First-principles data

Q: What does B3LYP-D4/C-PCM with 12 explicit outer waters give for the aqueous [Zr(C2H2O3)(OH)2(H2O)3] complex (pentagonal bipyramidal, singlet, ligand bound by 1 alcohol O and 1 carboxyl O; ligand, in any protonation state: glycolate)?
A: The mean bond length from Zr to the ligand's alcohol O is 2.088 Å, the average Zr–O(carboxyl) bond length is 2.181 Å, the mean Zr–O(hydroxido) bond length is 2.063 Å, the ⟨r(Zr–OH2)⟩ is 2.313 Å, the number of hydrogen bonds donated to outer-sphere water molecules is 7 and the number of hydrogen bonds accepted from outer-sphere water molecules is 6.